Simulation summary

| Compound | System | Functional | Remark | Result |
|---|---|---|---|---|
| interstitial H in the HfO2/Ge(001) interface region | 7.0 Å deep in the Ge from interface 1, upper Ge(001) surface facing HfO2, bonds to 2 Ge at charge +1 vs. 1 Ge at charge -1 | DFT-HSE06 | one site in one model; this method missed its lab check; includes rebonding | mass-weighted atomic displacement on charge capture or emission, ΔQ (+1/-1) 8.9 amu^½ Å |
| [La(C2H3O2)(OH)(H2O)7]⁺ dissolved in water | capped square antiprismatic, singlet, ligand bound by 1 carboxyl O; ligand, in any protonation state: acetate | ωB97M-V/SMD//B3LYP-D4 with no outer waters | - | IAO net charge q(La) 1.68 e; total IAO partial charge on acetate -0.66 e; net IAO charge on coordinated hydroxide -0.58 e; mean IAO partial charge on the H₂O ligands 0.08 e; q_IAO(most positive H) 0.425 e |
| reaction Ru(C6H6)(tmm)* → Ru(tmm)* + C6H6* on Ru(0001) precovered with 10.1 H per nm² | 1.59 nm² cell, tmm: trimethylenemethane | harmonic transition-state theory on rev-vdW-DF2 | this method missed its lab check on clean surfaces' barriers; the search may have missed a lower arrangement of the layer; DFT didn't follow the whole path; may be too fast, as any rise to the separated fragments isn't counted | log10(k1/s⁻¹), forward step, T = 200 °C 1.8; log10(k1/s⁻¹), forward step, T = 300 °C 3.7; log10(k1/s⁻¹), forward step, T = 400 °C 5.0 |
| excess Ta atom in non-crystalline Ta36Si14N50 | seeded in the largest open-volume sites and relaxed, site-averaged | DFT-r2SCAN | this method missed its lab check; a learned potential made the glass; an estimate, as the glass settled further at some sites; the glass settled further at some sites; other atoms move most in some hops; single hops understate the barrier to diffusion | saddle-point energy of the lowest-barrier hop relative to bulk Ta 1.95 eV |
| amorphous In-Ga oxide (In:Ga = 3:1) | O atom (neighbours In at 2.10 Å (which has 5 O), In at 2.14 Å (5 O), In at 2.18 Å (5 O); 2.86 Å from the defect) at an O vacancy (charge +2; the missing O was bonded to 4 In; nearest metals In at 2.2 Å, In at 2.4 Å, In at 2.7 Å, In at 2.7 Å and In at 3.3 Å), 1 eV broadening, energy scale calibrated to ZnO's measured peak | r²SCAN with half a core hole | such values missed their lab check; a learned potential made the glass; includes a lasting rearrangement of the glass | O K-edge absorption onset at a cross section of 0.25 Mb 530.55 eV; O K-edge absorption centroid position in the 528–548 eV window 538.05 eV; 1st peak energy in O K-XANES (of 2 peaks) 532.4 eV; energy of the 2nd of 2 peaks in the O K-edge XANES 539.5 eV |
| Al(CH3)2Cl adsorbed on Al-terminated RuAl(100) precovered with 2.5 Me-amd per nm² | 1.61 nm² cell, Me-amd: N,N'-dimethylacetamidinate | r²SCAN+rVV10//rev-vdW-DF2 | the same calculation in rev-vdW-DF2 missed its lab check on clean surfaces | surface binding energy of the adsorbate, Eb (negative if bound) -1.66 eV |
| one Cl atom on free-standing pristine monolayer 1H-MoS2 | where it lands | HSE06-D3(BJ) on r²SCAN+rVV10 geometries | - | total magnetization 1 μB; calculated Γ-point band gap (81-atom sheet supercell) 1.42 eV |
| the reaction cyclo[CCCH2CHCCHCHCH]* → cyclo[CCCHCHCCHCHCH]* + H* on Rh(100) | - | harmonic transition-state theory on optB88-vdW//rev-vdW-DF2 | the same calculation in rev-vdW-DF2 missed its lab check on barriers | log10(k1/s⁻¹), forward step, T = 200 °C 3.4; log10(k1/s⁻¹), forward step, T = 300 °C 5.1; log10(k1/s⁻¹), forward step, T = 400 °C 6.3; log10 of the reverse rate coefficient in s⁻¹ per surface site at 300 °C, for unit coverages of the reacting species 5.0 |